crystal, space group, system, functional, remark, result
GeSbS3, "R-3, no. 148", -, DFT (LDA), -, wavenumber of the lowest-lying optical phonon at the Brillouin zone centre (negative if imaginary) 43.26 1/cm
Cd3Zn3SeTe5, P3m1, at 2 GPa, PET-MAD-S 1.6 (machine-learned potential), -, volume 29.5 Å³/atom
ordered Ga0.8In0.2, "C2/m, no. 12", -, BLYP, doubtful: it relaxed to a cell whose proportions differ from the given one's by over 8%, mean density of states in a window of roughly ±0.2 eV centred on E_F 0.398 states/eV per atom
Ca5VO6, C2/m, "+2% uniaxial strain along [010], other dimensions held", r2SCANh, not the ground state, largest local spin magnetic moment μ_spin 2.460 μB; strain energy E_s 3.728 meV atom⁻¹; applied uniaxial stress (σ > 0 for tension) 4.516 GPa